Simulation summary

CaGdTh(PO4)3 (space group P1) was studied in HSE, where its calculated band gap equals 6.68 eV.

Within r2SCANh, Ba15SrZr12Ti4O48 (space group Cm) is found to have a calculated band gap of 4.08 eV.

TlAgTe (space group Pnma) was studied in r²SCAN, where its calculated band gap equals 0.89 eV.

Within an optimally tuned hybrid, orthorhombic perovskite HoGaO3 (remark: 4f levels left out) is found to have a calculated band gap of 6.57 eV.